Computed values

PbHS (P2_1/c) / r2SCAN+rVV10 / effective mass of electrons: 0.29 mₑ
CeMn3Cr4O12 (Im-3) / r2SCAN+U / effective mass of electrons: 3.90 mₑ
C13H14FNO6 (P-1) / r2SCAN+rVV10 / effective mass of electrons: 9.10 mₑ
Ag4InF7 (P-1) / r²SCAN / effective mass of electrons: 0.56 mₑ
C14H8Br6 (P-1) / r2SCAN+rVV10 / effective mass of electrons: 3.70 mₑ
Fr5AgO2Te (P4/mmm) / r2SCAN+rVV10 / effective mass of electrons: 0.44 mₑ
Cs2Cr(NO3)5 (P3221) / r2SCAN+U / effective mass of electrons: 14.00 mₑ
K4Nb2OS10 (Pca2_1) / r2SCAN+rVV10 / effective mass of electrons: 3.70 mₑ
PbLu2Se4 (Pnma) / r2SCAN+rVV10 / effective mass of electrons: 0.80 mₑ
corundum-type Mg4Nb2O9 / r²SCAN / effective mass of electrons: 1.70 mₑ
SrBON (P2_1/c) / r²SCAN / effective mass of electrons: 0.65 mₑ
RbNa3Cu2P2 (Pm) / r²SCAN / effective mass of electrons: 0.27 mₑ
Ra2HfSnO6 (Fm-3m) / r²SCAN / effective mass of electrons: 0.35 mₑ
Cu3Mn2O8 (P-1) / r2SCAN+U / effective mass of electrons: 4.10 mₑ
Li4CuNBr2 (Immm) / r²SCAN / effective mass of electrons: 0.42 mₑ
ZnAlON (Pca2_1) / r²SCAN / effective mass of electrons: 0.29 mₑ
Y5Tc2O12 (C2/m) / r²SCAN / effective mass of electrons: 21.00 mₑ
RbZn4SbO7 (P6_3mc) / r²SCAN / effective mass of electrons: 0.22 mₑ
Cs3NaHg2Cl8 (P-3m1) / r2SCAN+rVV10 / effective mass of electrons: 0.59 mₑ
TiNiSi (F-43m) / r²SCAN / effective mass of electrons: 0.96 mₑ
ScPuCl6 (C2/m) / r2SCAN+rVV10 / effective mass of electrons: 8.90 mₑ
CsRbPdSe2 (Imm2) / r2SCAN+rVV10 / effective mass of electrons: 0.95 mₑ
Ba3B6O11F2 (P2_1) / r²SCAN / effective mass of electrons: 0.72 mₑ
Mn2TiO6 (C2/m) / r2SCAN+U+rVV10 / effective mass of electrons: 2.70 mₑ
Li2TlPuCl8 (Cmmm) / r2SCAN+rVV10 / effective mass of electrons: 0.61 mₑ
KTeF5 (Pbcm) / r²SCAN / effective mass of electrons: 1.10 mₑ
ReBr4 (C2/m) / r2SCAN+rVV10 / effective mass of electrons: 3.20 mₑ
LaTaN3 (C2/m) / r²SCAN / effective mass of electrons: 1.20 mₑ
BaSr3Ge2 (Pmc2_1) / r²SCAN / effective mass of electrons: 0.23 mₑ
HoErCBr2 (P3m1) / r2SCAN+rVV10 / effective mass of electrons: 0.48 mₑ
CaZn2TcN4 (Pmn2_1) / r²SCAN / effective mass of electrons: 3.60 mₑ
ScAgPo2 (P-3m1) / r2SCAN+rVV10 / effective mass of electrons: 0.67 mₑ